Q: What does HSE06 give for a Sn-for-Hf substitution neighboring a Nb-for-Hf substitution in m-hafnium oxide (charge 0, spin 1/2, about C1 symmetry, nucleus: Hf with 7 O at 2.05 to 2.25 Å, 3.4 Å from the atom with the most spin) (remark: hardly checked against measurements for such a metal; the isotropic part lacks core polarization)?
A: The smallest-magnitude principal value of the ¹⁷⁷Hf hyperfine tensor is 7.15 MHz, the intermediate-magnitude principal value of the ¹⁷⁷Hf hyperfine tensor is 7.99 MHz and the ¹⁷⁷Hf principal hyperfine coupling constant (largest in magnitude) is 9.20 MHz.